Relaxed structures from a DFT study of B on In's site in InAlP2 (P-4m2)

They can include metastable forms and reference structures, such as a clean host or a free molecule. Learned potentials proposed many of the starting structures, and made any amorphous part.

A periodic cell (Al12BIn11P24), relaxed in r2SCAN with forces of up to 0.23 eV/Å left:
48
Lattice="-4.0164 -8.0328 -5.6938 4.0164 -8.0328 5.6938 -8.0328 4.0164 5.6938" pbc="T T T"
Al -6.007 -6.098 -2.948
P -2.02 -11.981 -1.585
P -6.031 -8.044 -1.567
P -6.06 -4.077 -1.609
P -2.046 -4.084 -1.612
P -2.028 -8.043 -1.541
In -4.01 -12.032 0.009
In -4.047 -8.065 0.033
In 0.009 -8.034 0.013
In -8.124 -4.047 -0.046
In -4.051 -4.036 -0.03
In -0.02 -3.961 -0.014
P -0.013 -1.671 1.244
P -0.024 -14.397 1.251
P -8.023 -6.028 1.537
P -8.029 -2.033 1.515
P -4.027 -2.019 1.524
P -4.061 -10.069 1.633
P 0.041 -10.056 1.6
P -3.997 -6.029 1.555
P 0.062 -6.006 1.592
Al -10.086 -5.951 2.741
Al -10.095 -2.096 2.736
Al -1.967 -1.939 2.731
Al -6.013 -6.024 2.844
Al -1.972 -6.013 2.846
Al -6.032 -2.019 2.829
Al -1.997 -10.053 2.86
Al -6.094 -10.081 2.959
P -1.928 -8.026 4.148
P -6.019 -4.016 4.138
P -1.957 -3.956 4.072
P -6.039 -0.014 4.132
P -5.996 -8.021 4.156
P -6.39 -12.048 4.42
P 2.347 -8.028 4.432
In -8.018 -8.088 5.692
In -3.964 -8.026 5.699
In 0.094 -8.004 5.728
B 4.008 -8.034 5.692
In -3.978 -3.985 5.657
In -4.027 -0.007 5.688
P -4.012 -5.997 7.232
P -0.07 -5.985 7.294
P -4.005 -2.006 7.255
Al -5.957 -5.99 8.632
Al -2.096 -5.977 8.639
Al -5.946 -2.032 8.642

A periodic cell (Al12BIn11P24, charge +2), relaxed in r2SCAN with forces of up to 0.25 eV/Å left:
48
Lattice="-4.0164 -8.0328 -5.6938 4.0164 -8.0328 5.6938 -8.0328 4.0164 5.6938" pbc="T T T"
P -4.031 -6.914 -4.227
Al -6.088 -6.155 -2.886
P -2.105 -4.109 -1.665
P -2.069 -11.962 -1.609
P -6.058 -4.098 -1.623
P -6.08 -8.039 -1.468
P -1.994 -8.032 -1.427
In -8.123 -4.053 -0.067
In -4.033 -12.022 0.032
In -4.077 -4.051 -0.019
In -4.061 -8.062 0.074
In -8.084 -8.025 0.065
P -8.011 -2.05 1.502
P -4.019 -2.016 1.497
P -0.017 -1.122 1.475
P -4.065 -10.069 1.641
P -8.027 -5.997 1.557
P -4 -6.022 1.565
P 0.039 -10.023 1.665
P 0.055 -6.031 1.656
Al -6.005 -5.997 2.837
Al -10.028 -5.86 2.797
Al -10.021 -2.184 2.758
Al -6.011 -2.032 2.805
Al -2.05 -1.883 2.801
Al -6.1 -10.088 2.922
Al -2.037 -10.057 2.884
Al -2.012 -6.009 2.874
P -5.958 -8.032 4.137
P -1.929 -8.031 4.148
P -6.009 -4.005 4.147
P -1.945 -3.938 4.063
P -6.009 0.001 4.112
P -6.357 -12.055 4.336
P 2.335 -8.036 4.358
In -8.019 -7.625 5.446
In -8.076 -0.42 5.417
In -3.961 -3.976 5.641
In -3.943 -8.036 5.713
In 0.102 -8.011 5.699
In -7.974 -4.014 5.746
P -4.004 -5.998 7.197
P -4.009 -2.012 7.248
P -0.069 -6.006 7.264
Al -5.907 -5.996 8.603
Al -2.096 -5.974 8.585
Al -5.909 -2.031 8.632
B -4.008 -4.025 11.145

A periodic cell (Al24BIn23P48), relaxed in r2SCAN:
96
Lattice="0 8.0328 11.3876 8.0328 -12.0491 0 8.0328 12.0491 0" pbc="T T T"
In 8.025 -8.157 0.006
In 8.025 0.012 0.012
B 16.054 0.001 0.007
In 4.007 4.024 0.005
In 12.046 4.025 0.005
In 8.023 4.071 0.011
P 8.025 -10.394 1.29
P 8.025 10.393 1.279
P 8.024 -6.094 1.522
P 4.011 -2 1.542
P 8.024 -2.029 1.537
P 12.034 -2.002 1.542
P 4.011 2.01 1.545
P 12.036 2.008 1.544
P 8.024 6.117 1.538
P 8.025 2.046 1.564
P 4.005 6.035 1.554
P 12.041 6.035 1.553
Al 6.057 10.129 2.747
Al 9.989 10.13 2.749
Al 6.025 -6.047 2.834
Al 10.019 -6.048 2.835
Al 6.018 -2.007 2.841
Al 10.027 -2.008 2.842
Al 1.959 1.924 2.758
Al 14.085 1.921 2.76
Al 6.018 6.065 2.843
Al 10.027 6.066 2.845
Al 6.006 2.025 2.861
Al 10.039 2.024 2.863
P 6.017 -4.027 4.127
P 10.034 -4.028 4.128
P 6.018 0.001 4.145
P 10.03 -0.002 4.149
P 1.965 3.957 4.08
P 14.081 3.957 4.076
P 6.048 8.11 4.085
P 10.005 8.111 4.085
P 2.016 -0.005 4.165
P 14.036 -0.011 4.165
P 6.005 4.055 4.152
P 10.046 4.054 4.151
In 8.024 -4.015 5.686
In 4.033 -0.023 5.733
In 8.023 0.001 5.703
In 12.016 -0.025 5.734
In 3.961 4.029 5.688
In 8.025 4.039 5.698
In 12.089 4.028 5.689
In 16.054 4.013 5.676
In 4.026 8.06 5.668
In 8.026 8.051 5.678
In 12.026 8.06 5.668
In 8.025 12.043 5.701
P 8.025 -6.023 7.232
P 8.025 -2.017 7.247
P 4 2.017 7.244
P 8.022 2.019 7.24
P 12.042 2.016 7.246
P 8.019 6.052 7.246
P 8.024 14.062 7.239
P 3.946 6.068 7.266
P 12.101 6.068 7.269
P 3.952 10.002 7.309
P 8.024 10.033 7.26
P 12.095 10.002 7.31
Al 6.014 2.011 8.538
Al 10.028 2.014 8.54
Al 5.99 6.043 8.534
Al 10.05 6.043 8.53
Al 6.017 14.063 8.54
Al 10.026 14.062 8.545
Al 6.093 -2.056 8.641
Al 9.953 -2.055 8.642
Al 1.921 6.083 8.626
Al 14.123 6.084 8.624
Al 6.001 10.04 8.553
Al 10.045 10.039 8.556
P 6.021 0.003 9.839
P 10.031 0.005 9.84
P 2 4.026 9.834
P 6.013 4.025 9.821
P 10.037 4.029 9.822
P 14.048 4.027 9.83
P 6.015 12.057 9.839
P 10.033 12.056 9.844
P 5.969 8.038 9.859
P 10.079 8.035 9.858
P 1.648 8.035 10.113
P 14.4 8.035 10.111
In 4.009 4.024 11.382
In 8.024 3.982 11.373
In 12.04 4.024 11.382
In 3.901 8.04 11.38
In 12.147 8.035 11.379
In 8.023 16.198 11.382

A periodic cell (Al12BIn11P24, charge +2), relaxed in HSE06 with forces of up to 0.12 eV/Å left:
48
Lattice="-4.0164 -8.0328 -5.6938 4.0164 -8.0328 5.6938 -8.0328 4.0164 5.6938" pbc="T T T"
P -4.033 -6.917 -4.216
Al -6.093 -6.156 -2.882
P -2.113 -4.112 -1.668
P -2.089 -11.961 -1.611
P -6.053 -4.098 -1.62
P -6.08 -8.041 -1.464
P -1.987 -8.032 -1.421
In -8.121 -4.048 -0.076
In -4.036 -12.02 0.04
In -4.075 -4.053 -0.02
In -4.059 -8.061 0.071
In -8.081 -8.019 0.067
P -8.011 -2.055 1.497
P -4.023 -2.019 1.493
P -0.018 -1.118 1.487
P -4.071 -10.061 1.637
P -8.025 -5.984 1.551
P -4.003 -6.023 1.559
P 0.044 -10.032 1.665
P 0.061 -6.022 1.658
Al -6.004 -5.999 2.841
Al -10.026 -5.857 2.797
Al -10.018 -2.189 2.76
Al -6.012 -2.031 2.807
Al -2.055 -1.884 2.802
Al -6.105 -10.094 2.924
Al -2.039 -10.059 2.881
Al -2.013 -6.007 2.873
P -5.951 -8.037 4.141
P -1.921 -8.031 4.149
P -1.935 -3.937 4.068
P -6.001 0.005 4.114
P -6.015 -4.004 4.153
P -6.354 -12.055 4.346
P 2.322 -8.035 4.363
In -8.028 -7.608 5.423
In -8.078 -0.436 5.397
In -3.958 -3.983 5.633
In -3.936 -8.039 5.71
In 0.102 -8.012 5.705
In -7.974 -4.012 5.758
P -4.002 -6 7.188
P -4.005 -2.018 7.232
P -0.071 -6.009 7.264
Al -5.9 -5.996 8.605
Al -2.098 -5.969 8.587
Al -5.898 -2.031 8.631
B -4.015 -4.023 11.15

A periodic cell (Al12BIn11P24), relaxed in HSE06:
48
Lattice="-4.0164 -8.0328 -5.6938 4.0164 -8.0328 5.6938 -8.0328 4.0164 5.6938" pbc="T T T"
Al -6.004 -6.098 -2.952
P -2.019 -11.979 -1.577
P -6.028 -8.042 -1.562
P -6.058 -4.077 -1.609
P -2.04 -4.087 -1.604
P -2.025 -8.042 -1.54
In -8.122 -4.042 -0.052
In -4.011 -12.034 0.007
In -4.041 -8.065 0.033
In 0.003 -8.035 0.018
In -4.048 -4.034 -0.034
In -0.022 -3.956 -0.01
P -0.021 -14.39 1.248
P -0.01 -1.677 1.241
P -8.026 -6.02 1.534
P -3.998 -6.026 1.549
P -8.032 -2.036 1.514
P -4.026 -2.021 1.523
P -4.063 -10.071 1.627
P 0.046 -10.061 1.592
P 0.071 -6.003 1.582
Al -10.09 -5.952 2.743
Al -10.098 -2.095 2.737
Al -1.963 -1.937 2.73
Al -6.014 -6.025 2.846
Al -1.966 -6.015 2.84
Al -6.032 -2.018 2.833
Al -1.995 -10.052 2.855
Al 2.074 -10.012 2.943
Al -6.097 -10.083 2.958
P -6.023 -4.016 4.148
P -1.957 -3.957 4.073
P -6.043 -0.009 4.139
P -6.002 -8.024 4.163
P -1.924 -8.026 4.153
P -6.383 -12.048 4.424
P 2.336 -8.028 4.43
In -8.024 -8.092 5.696
In -3.964 -8.031 5.697
In 0.096 -8.004 5.73
B 4.004 -8.033 5.689
In -3.975 -3.989 5.656
In -4.027 -0.001 5.687
P -4.017 -6.003 7.227
P -4.009 -2.006 7.247
P -0.07 -5.985 7.291
Al -2.099 -5.973 8.638
Al -5.945 -2.028 8.647

A periodic cell (Al12BIn11P24, charge +2), relaxed in DD-RSH-CAM:
48
Lattice="-4.0164 -8.0328 -5.6938 4.0164 -8.0328 5.6938 -8.0328 4.0164 5.6938" pbc="T T T"
P -4.033 -6.917 -4.22
Al -6.09 -6.157 -2.887
P -2.115 -4.112 -1.675
P -2.09 -11.96 -1.617
P -6.05 -4.1 -1.629
P -6.081 -8.041 -1.471
P -1.987 -8.032 -1.426
In -8.119 -4.049 -0.079
In -4.035 -12.02 0.042
In -4.075 -4.053 -0.02
In -4.059 -8.062 0.072
In -8.081 -8.018 0.068
P -8.011 -2.057 1.502
P -4.023 -2.019 1.499
P -0.018 -1.119 1.482
P -4.074 -10.062 1.646
P -8.025 -5.983 1.558
P -4.003 -6.024 1.565
P 0.044 -10.037 1.673
P 0.062 -6.017 1.666
Al -6.004 -6 2.843
Al -10.03 -5.857 2.795
Al -10.022 -2.188 2.757
Al -6.012 -2.03 2.808
Al -2.052 -1.883 2.798
Al -6.107 -10.094 2.927
Al -2.039 -10.059 2.881
Al -2.012 -6.006 2.873
P -5.95 -8.038 4.137
P -1.921 -8.031 4.143
P -6.015 -4.004 4.148
P -1.931 -3.935 4.06
P -6.001 0.006 4.11
P -6.353 -12.055 4.342
P 2.319 -8.035 4.359
In -8.029 -7.629 5.435
In -8.08 -0.416 5.408
In -3.956 -3.982 5.63
In -3.935 -8.039 5.711
In 0.101 -8.01 5.706
In -7.973 -4.012 5.762
P -4.002 -5.998 7.192
P -4.005 -2.02 7.237
P -0.074 -6.009 7.273
Al -5.898 -5.997 8.607
Al -2.1 -5.968 8.589
Al -5.897 -2.031 8.634
B -4.015 -4.023 11.144

A periodic cell (Al12BIn11P24), relaxed in DD-RSH-CAM:
48
Lattice="-4.0164 -8.0328 -5.6938 4.0164 -8.0328 5.6938 -8.0328 4.0164 5.6938" pbc="T T T"
Al -6.003 -6.099 -2.954
P -2.018 -11.977 -1.584
P -6.028 -8.041 -1.568
P -6.057 -4.078 -1.618
P -2.04 -4.089 -1.611
P -2.027 -8.042 -1.546
In -8.12 -4.043 -0.054
In -4.01 -12.034 0.007
In -4.042 -8.067 0.034
In 0.002 -8.035 0.018
In -4.048 -4.034 -0.034
In -0.023 -3.959 -0.01
P -0.022 -14.391 1.249
P -0.01 -1.677 1.241
P -8.026 -6.019 1.54
P -8.032 -2.037 1.519
P -4.027 -2.021 1.528
P -4.065 -10.073 1.635
P 0.047 -10.06 1.599
P -3.998 -6.026 1.555
P 0.073 -6.004 1.589
Al -10.091 -5.951 2.741
Al -10.1 -2.095 2.735
Al -1.961 -1.936 2.727
Al -6.014 -6.025 2.847
Al -1.965 -6.015 2.84
Al -6.033 -2.018 2.833
Al -1.995 -10.052 2.855
Al 2.075 -10.011 2.945
Al -6.099 -10.084 2.961
P -1.924 -8.026 4.146
P -6.023 -4.016 4.142
P -1.954 -3.955 4.064
P -6.044 -0.009 4.134
P -6.001 -8.023 4.158
P -6.384 -12.047 4.423
P 2.335 -8.028 4.428
In -8.024 -8.09 5.696
In -3.963 -8.031 5.697
In 0.094 -8.002 5.731
B 4.004 -8.034 5.69
In -3.973 -3.988 5.654
In -4.027 -0.001 5.687
P -4.018 -6.002 7.232
P -0.072 -5.984 7.299
P -4.009 -2.006 7.254
Al -2.101 -5.972 8.641
Al -5.944 -2.028 8.651
